First-principles data

| crystal | space group | functional | result |
|---|---|---|---|
| Sr3Rh4Si4 | Immm | r2SCAN | reflectance (450 nm) 50 %; reflectance (550 nm) 55 %; reflectance (633 nm) 56 %; reflectance (650 nm) 56 % |
| NbVCr | Imma | r2SCAN | formation energy -0.01 eV/atom |
| LiTeO2Br | P2_1/m | r2SCAN+rVV10 | nearest neighbours (Te–O) 1.85 Å; nearest neighbours (Li–O) 1.97 Å; nearest neighbours (Li–Br) 2.63 Å |
| NbNi4B2 | Cmmm | r2SCAN | volume 9.8 Å³/atom |
| Ca4Cu3Si | Pmm2 | r2SCAN | electrons per atom (filled shells, Cu 3d) 9.8; band centre from the Fermi level (filled shells, Cu 3d) -3.12 eV; electrons per atom (filled shells, Si 3p) 4.1; band centre from the Fermi level (filled shells, Si 3p) -2.06 eV |
| CsNa4Cu3F12 | Im-3 | r2SCAN | magnetisation 0.086 T; spin polarisation at Fermi level 100 % |
| BaCaAgAu | Amm2 | r2SCAN | shear modulus 14.7 GPa; Young's modulus 38.4 GPa; Poisson ratio 0.31; density 6.56 g/cm³; hydrostatic bulk modulus 33.6 GPa; universal anisotropy index 0.25 |
| LiNbPt6 | P4/mmm | r2SCAN | nearest neighbours (Li–Pt) 2.75 Å; nearest neighbours (Pt–Pt) 2.75 Å; nearest neighbours (Nb–Pt) 2.77 Å |
| Ca5In2 | Ibam | r2SCAN | mean Bader charge (Ca) 1.23 e; mean Bader charge (In) -3.07 e |
| La3Ni2Cu4 | C2/m | r2SCAN | elastic constant (C46) 4.6 GPa |
| C18H16Br2N4 | P2_1/c | r2SCAN+rVV10 | electrons per atom (filled shells, Br 4p) 5.0; band centre from the valence band top (filled shells, Br 4p) -2.86 eV |
| Y2AuZn3Al4 | P-4m2 | r2SCAN | volume 18.5 Å³/atom |